DFT results

K2CdZnSb2 [P-6m2] by PET-MAD-S 1.6 (machine-learned potential) => Voigt–Reuss–Hill shear modulus 18.38 GPa, Young's modulus (Voigt–Reuss–Hill average) 44.28 GPa, elastic constant C11 80.66 GPa, elastic constant C12 23.59 GPa, elastic constant C13 9.55 GPa, elastic constant C33 23.35 GPa
Cu2IrAg [C2/m] by SevenNet-l3i5 (machine-learned potential) => Voigt–Reuss–Hill shear modulus 49.82 GPa, Young's modulus (Voigt–Reuss–Hill average) 135.2 GPa, Voigt-Reuss-Hill Poisson ratio ν_VRH 0.357, longitudinal wave speed cL in a polycrystal 4.236 km/s, transverse acoustic velocity vT in polycrystalline form 2.000 km/s, elastic Debye temperature θD 276.4 K